DFT results

Task: estimate the LC-ωPBE-D3(BJ)/SMD//B3LYP-D4 result for aqueous-phase oxidation of the Si-Si bond of SiH(OSiH$_{3}$)$_{2}$-SiH$_{3}$ (Si native-oxide cluster model) by H$_{2}$O$_{2}$ + HCl (3 more H2O in the explicit shell, preassociated etchant at 1 mol/L, alternative to the lowest route, oxidation via several elementary steps) (remark: this method missed its lab check).
Answer: activation free energy at 25 °C (largest rise from the reactants or any earlier minimum) 143.7 kJ mol⁻¹